NaLaCuWO6 in P21/m, no. 11 by HSE06 hybrid DFT -> formation energy per atom -2.24 eV per atom
LiGdMg2Mo6O16 in P3m1, no. 156 by r2SCANh -> formation energy per atom -2.43 eV per atom